Simulation summary

Hf2Ir (space group Fd-3m) was studied in PET-OMAD-S (machine-learned potential), where its formation energy equals -0.68 eV/atom.
A neutral In vacancy (VIn) (site 1 of 3) in In5AlAs6 (space group P-1, triclinic) (36-atom cell) was studied in rMS-RPBEl, where its density of states within about 0.4 eV of the Fermi level equals 0.383 states/eV per atom.
Within DFT-r2SCAN, a Pt-for-Si substitution (PtSi) in spinel Mg2SiO4 (1 in 8) is found to have a substitution energy of 11.20 eV.
Within N12, Mo4C3 (space group R3m, rhombohedral) is found to have a density of states within about 0.2 eV of the Fermi level of 0.560 states/eV per atom.
Within DFT (LDA), a 2D sheet of HfP2O6F2 (space group P-3m1, trigonal) (3 layers) is found to have a calculated smallest direct gap of 4.797 eV.
Within DFT (LDA), a (110)-oriented surface of TiCo2Sn (space group P4/mmm, tetragonal) (6.5 Å film) is found to have a work function of 4.43 eV.
A P-for-Ge substitution (PGe) (site 4 of 4) in Si5CGe4 (space group P1, triclinic) (1 in 12) was studied in DFT-HSE06 (remark: doubtful: the cells may differ in a second way, such as a distortion that only some of them made, so their differences needn't come from the stated change), where its substitution energy equals -0.06 eV.
Within r2SCAN+rVV10, a Bi-for-Sn substitution (BiSn) in SnGeSe3 (space group P-31m, trigonal) (1 in 6) is found to have a lattice constant a of 6.707 Å, a lattice constant c of 6.827 Å, a mean distance from the doped site to its 6 nearest neighbours of 2.965 Å and a change in volume per atom of 2.167 %.
An Au-for-Ag substitution (AuAg) in LaRhAgGa2 (space group Cmme, orthorhombic) (1 in 6) was studied in DFT-PBEsol, where its density of states within about 0.4 eV of the Fermi level equals 0.543 states/eV per atom.
A Tl-for-Ga substitution (TlGa) in MgGa2SnAs4 (space group I-42m, tetragonal) (1 in 8) was studied in mBEEF (remark: doubtful: it includes the strain energy of another functional's geometry), where its substitution energy equals 0.93 eV.
Within TM, a neutral S vacancy (VS) (site 6 of 6) in Cd4Hg3S6Se (space group R3m, rhombohedral) (42-atom cell) is found to have a net spin moment of the cell of 0.000 μB and a largest spin moment on one atom of 0.000 μB.
A (100)-oriented surface of YZnGa3 (space group I4mm, tetragonal) (8.3 Å film) was studied in DFT-HSE06, where its work function equals 4.21 eV.
Within rVV10, a 2D sheet of BiNO4 (space group Aem2, orthorhombic) (1 layer) is found to have a formation energy of -0.76 eV/atom.
Within PBEsol+DMFT, a 2D sheet of CuV2F12 (space group P-1, triclinic) (1 layer) is found to have a largest lasting moment of a d shell in the paramagnet of 0.967 μB and a largest instantaneous moment of a d shell of 0.993 μB.
The (11-20) surface of K2PdNiH6 (space group P-3m1) (11.2 Å film) was studied in DFT-HSE06, where its density of states within about 0.2 eV of the Fermi level equals 0.057 states/eV per atom.
Within DFT (LDA), a (110)-oriented surface of YB6 (space group Pm-3m, cubic) (5.8 Å film) is found to have a calculated band gap of 0.00 eV.